First-principles data

When V_Te^{×} (next to 1 Hf and 2 Ti) in a sheet of Hf2Se2Te4Ti (27-atom host supercell) is calculated with DFT-LDA, the work function is 5.0 eV. We ran DFT (PBEsol) on a (100)-oriented tetragonal AgAuPdSc surface in I-4m2 (4.0 Å thin film) and found that its work function is 4.5 eV. We ran r2SCAN meta-GGA on the (110) surface of LiGaSi in F-43m (4.1 Å film) and found that its work function is 3.4 eV. We ran HSE06 hybrid DFT on a (110)-oriented tetragonal Mg3Rh4V surface in P4/mmm (6.5 Å thin film) (remark: doubtful) and found that its work function is 4.3 eV. We ran DFT-LDA on the (100) surface of TiB in Cmcm (9.8 Å film) and found that its work function is 4.0 eV. When a (001)-oriented orthorhombic CoIr surface in Pnma (10.3 Å thin film) is calculated with r²SCAN+rVV10, the work function is 5.0 eV. When a nanosheet of monoclinic Cl4KOOs in C2/m (layer count 1) is calculated with rVV10, the work function is 6.9 eV. When the (10-10) surface of HCoO2 in R-3m (5.8 Å film) is calculated with r²SCAN+rVV10, the work function is 5.9 eV. We ran DFT (PBEsol) on a (110)-oriented tetragonal Ag5Ga4 surface in I4/mmm (14.0 Å thin film) (remark: doubtful: the cells may differ in a second way, such as a distortion that only some of them made, so their differences needn't come from the stated change) and found that its work function is 4.4 eV. We ran DFT (PBEsol) on a (11-20)-oriented rhombohedral Mo4NbTa2Ti surface in R-3m (6.8 Å thin film) and found that its work function is 4.7 eV. We ran DFT-LDA on a nanosheet of monoclinic MoPtSe6V in Cm (2-layer slab) and found that its work function is 5.7 eV. We ran DFT (PBEsol) on the (11-20) surface of MoRhCo2 in P3m1 (4.0 Å film) and found that its work function is 4.4 eV. We ran r2SCAN meta-GGA on a (100)-oriented tetragonal Cu2Ge2U surface in I4/mmm (7.9 Å thin film) and found that its work function is 4.0 eV. We ran r2SCAN meta-GGA on a (110)-oriented tetragonal MgZn4Zr5 surface in P4/mmm (9.4 Å thin film) and found that its work function is 4.0 eV. When a (100)-oriented orthorhombic AlPt5Zn2 surface in Pbam (8.1 Å thin film) is calculated with r2SCAN meta-GGA, the work function is 4.9 eV. When P_Se (site 4 of 4) in a sheet of Se8TaZr3 (x_P = 4.17%) is calculated with mBEEF, the work function is 5.3 eV.